First-principles data

When As on Ga's site next to Be on Ga's site in zinc-blende GaAs (F-43m) (charge +1, atom: As with 4 As at 2.48 to 2.49 Å, part of the defect) is calculated with HSE06 ΔSCF on r2SCAN geometries (remark: such values missed their lab check; one k-point can split like atoms by about 0.3 eV), the change in arsenic 3d binding energy from its perfect-crystal value is 2.21 eV.